First-principles data

## Ge2Sb2SeS4 in Cm
r2SCAN+rVV10 results
remark: doubtful: it includes the strain energy of another functional's geometry
mixing energy relative to Ge2Sb2Se5 and Ge2Sb2S5 in the Cm structure: 6.877 meV atom⁻¹